Calculated properties

* amorphous SiO₂ with 4.1 Si-CH₃ groups/nm², reaction RuO4 → RuO4 (which only trades O with the surface, and is left with no bond to it), 1.45 nm² cell: ωB97M-V//r²SCAN+rVV10 (remark: r2SCAN+rVV10 missed its lab check on barriers; a lower path may exist; its electronic state is in doubt; may include the release of crowding strain; one patch of a glass that a learned potential made; the saddle may be that of another motion; the slab may have a lower form) ETS relative to the separated reactants 2.11 eV
* a-Al₂O₃ slab with 7.2 surface OH per nm², reaction O-H* + Ru(tmm)(CO)3 → O-Ru(CO)3(tmm·H)* (Ru(tmm)(CO)3 = tricarbonyl(trimethylenemethane)ruthenium) at a full inhibitor layer of aniline (bound by aniline + OH* → C6H6N* + H2O; 4.5 per nm²), 1.11 nm² cell: ωB97M-V//r²SCAN+rVV10 (remark: not checked against measurements; from a constrained structure, not a true saddle; one patch of a glass that a learned potential made; the slab has a lower form) ETS relative to the separated reactants 8.15 eV, activation barrier from the adsorbed state 8.68 eV, change in transition-state energy due to the inhibitor (inhibited − uninhibited, most favorable site on each) 7.50 eV
* amorphous Si₃N₄ surface with 4.3 NH₂ nm⁻² and 4.3 NH nm⁻², reaction [CHO2]* + Mo(CO)6 → [CHO2]Mo(CO)5* + CO at a full inhibitor layer of HCOOH (bound by HCOOH + NH2* → CHO2* + NH3; 4.3 per nm²), less one molecule per cell,, 1.16 nm² cell: optB88-vdW//r²SCAN+rVV10 (remark: not checked against measurements; its edge-sharing tetrahedra may be unusually reactive; one patch of a glass that a learned potential made; the slab has a lower form) ETS relative to the separated reactants 0.47 eV, activation barrier from the adsorbed state 1.24 eV, reaction energy from the separated reactants to the adsorbed products -0.16 eV, reaction energy between isolated reactants and isolated products 0.14 eV
* pristine W(110), reaction MoCl5 → MoCl4* + Cl* at a full inhibitor layer of 1-hexene (bound by BuCHCH2 → C6H11* + ½ H2; 3.4 per nm²), 1.48 nm² cell: optB88-vdW//r²SCAN+rVV10 (remark: not checked against measurements; from a constrained structure, not a true saddle; the inhibitors move aside, over an unknown barrier; the top may be a constrained point on the way into the layer) ETS relative to the separated reactants -1.26 eV, change in transition-state energy due to the inhibitor (inhibited − uninhibited, most favorable site on each) 4.73 eV